Computed values

| formula | case | method | remark | quadrupole coupling C_Q of ⁷¹Ga [MHz] |
|---|---|---|---|---|
| a-InGaZnO4 (cooling rate 270 K/ps) | Ga atom (bonded to 6 O at 1.88 to 2.34 Å), pristine, quenched model 4 | LAK on r2SCAN geometries | such values missed their lab check; a learned potential made the glass; the sign means little, as η is near 1 | 24.8 |